First-principles data

With r²SCAN, we obtain for Hg4SO4 (space group C2/c) a ρ_calc of 8.61 g cm⁻³, a formation energy with respect to competing phases of 11 meV atom⁻¹ and an E_coh of 2.60 eV/atom.

Calculations on BaIr6P2 (space group P4/mmm) with r²SCAN yield a ρ_calc of 14.43 g cm⁻³, an E_coh of 6.21 eV/atom and a total density of states (TDOS) at EF of 0.77 per eV per atom.

Calculations on Li7GaSi2 (space group R3m) with r²SCAN yield a ρ_calc of 1.97 g cm⁻³, a formation energy with respect to competing phases of 65 meV atom⁻¹, an E_coh of 2.55 eV/atom and a total density of states (TDOS) at EF of 0.15 per eV per atom.

Calculations on akimotoite (MgSiO3) (space group R-3) with PBE yield a ρ_calc of 3.68 g cm⁻³, a formation energy with respect to competing phases of 117 meV atom⁻¹ and an E_coh of 5.77 eV/atom. Measurements on it find a density of 3.8 g/cm³ (akimotoite).

Calculations on PdF4 (space group Fdd2) with r2SCAN+rVV10 yield a ρ_calc of 5.03 g cm⁻³, a formation energy with respect to competing phases of -106 meV atom⁻¹ and an E_coh of 2.99 eV/atom.

Calculations on EuGeSbO6 (space group P312) with r²SCAN yield a ρ_calc of 6.50 g cm⁻³ and an E_coh of 5.01 eV/atom.

With r²SCAN, we obtain for KCoO2 (space group P41212) a ρ_calc of 3.55 g cm⁻³, a formation energy with respect to competing phases of 15 meV atom⁻¹ and an E_coh of 4.26 eV/atom. When KCoO2 (tetragonal, P4/nmm) is measured, the density is 3.65 g/cm³ (powder, directly measured, not X-ray density).

With PBE, we obtain for Ba2BiScO6 (space group R-3) a ρ_calc of 6.86 g cm⁻³, a formation energy with respect to competing phases of -69 meV atom⁻¹ and an E_coh of 5.32 eV/atom.

With r2SCAN+rVV10, we obtain for DyBS3 (space group R-3) a ρ_calc of 4.20 g cm⁻³ and a formation energy with respect to competing phases of 170 meV atom⁻¹.

Calculations on MgZrIn3 (space group P4/mmm) with r²SCAN yield a ρ_calc of 6.94 g cm⁻³, a formation energy with respect to competing phases of 20 meV atom⁻¹, an E_coh of 3.19 eV/atom and a total density of states (TDOS) at EF of 0.44 per eV per atom.

Calculations on gamma′-TiCo3 with PBE yield a ρ_calc of 7.96 g cm⁻³, a formation energy with respect to competing phases of -23 meV atom⁻¹, an E_coh of 5.35 eV/atom and a total density of states (TDOS) at EF of 1.09 per eV per atom.

With PBE, we obtain for RhSn4 (space group Pmmn) a ρ_calc of 7.62 g cm⁻³, a formation energy with respect to competing phases of 57 meV atom⁻¹, an E_coh of 3.88 eV/atom and a total density of states (TDOS) at EF of 0.47 per eV per atom.

Calculations on LaAcGa2O6 (space group R32) with r²SCAN yield a ρ_calc of 8.27 g cm⁻³, a formation energy with respect to competing phases of 6 meV atom⁻¹ and an E_coh of 5.98 eV/atom.

Calculations on Mg3B2N4 (space group Ccce) with r²SCAN yield a ρ_calc of 1.93 g cm⁻³, a formation energy with respect to competing phases of 44 meV atom⁻¹ and an E_coh of 5.16 eV/atom.

With r²SCAN, we obtain for Sr2La2Fe4O11 (space group Amm2) a ρ_calc of 5.92 g cm⁻³, a formation energy with respect to competing phases of 27 meV atom⁻¹ and an E_coh of 5.80 eV/atom.

With r2SCAN+D4, we obtain for As3PO2S4 (space group P21/m) a ρ_calc of 3.02 g cm⁻³ and a formation energy with respect to competing phases of 73 meV atom⁻¹.